DFT results

- Pb₃Ra₂O₈ (No. 12): r²SCAN formation enthalpy -1.64 eV per atom